Computed values

According to PBE, CCdFKO3 (P-6m2) has an effective mass of electrons of 0.42 m_0.
At the PBEsol level, MgSiP2 (magnesium silicon phosphide) (P3m1) (cell parameters taken from MgSiAs2) (remark: without LO-TO splitting) shows a highest Γ-point phonon frequency of 496 cm⁻¹.